First-principles data

PBEsol predicts that Cd2Zn2Se2TeS in #156 has a bulk modulus K of 54 GPa.
PET-MAD-S 1.6 (machine-learned potential) predicts that NaBr2F in #123 (remark: doubtful: the cell is unstable against strain in DFT) has an elastic stiffness c11 of 52.03 GPa, an elastic stiffness c12 of -1.71 GPa, an elastic stiffness c13 of 7.99 GPa, an elastic stiffness c33 of 100.9 GPa and an elastic stiffness c44 of -4.63 GPa.
PBEsol gives TaNb2N3 in #38 (under uniaxial strain of +1.5% in the [010] direction) a calculated bandgap energy of 0.00 eV.
PBE gives W2MoO9 in #65 (under uniaxial strain of -0.75% in the [010] direction) a cell volume per atom of 15.3 Å³ per atom.